DFT results

Crystal & Symmetry & Method & Bulk modulus B$_0$ [GPa] \\
\hline
Ca$_2$Ga$_3$Al & Cm, monoclinic & PET-OMAD-S (machine-learned potential) & 51 \\
PtSTe & Cm, monoclinic & rVV10 & 44 \\